{"formula": "ordered In0.25Ga0.75Te", "sg": "#156", "xc": "PBE+D3(BJ)", "density [g/cm³]": 5.578, "mean distance to the nearest neighbour [Å]": 2.628, "lattice constant a [Å]": 4.138, "lattice constant c [Å]": 16.75, "mean distance from the Te site to its 3 nearest neighbours [Å]": 2.727}
{"formula": "TiCrC", "sg": "R3m", "xc": "DFT-PBEsol", "density [g/cm³]": 5.605, "mean distance to the nearest neighbour [Å]": 1.990, "lattice constant a [Å]": 2.953, "lattice constant c [Å]": 13.17, "mean distance from the Cr site to its 3 nearest neighbours [Å]": 1.934}
{"formula": "InTe (indium telluride)", "sg": "#194", "experiment": "InTe (I4/mcm): density = 6.29 g/cm³ (298 K)", "xc": "r2SCAN+D3(BJ)", "density [g/cm³]": 5.574, "mean distance to the nearest neighbour [Å]": 2.814, "lattice constant a [Å]": 4.313, "lattice constant c [Å]": 17.93, "mean distance from the Te site to its 3 nearest neighbours [Å]": 2.847}
{"formula": "W", "sg": "Im-3m", "experiment": "density = 19.35 g/cm³ (A2), a = 3.16 Å (bcc, pyrolytic deposit)", "xc": "DFT-PBEsol", "density [g/cm³]": 19.47, "mean distance to the nearest neighbour [Å]": 2.731, "lattice constant a [Å]": 3.153, "mean distance from the W site to its 8 nearest neighbours [Å]": 2.731}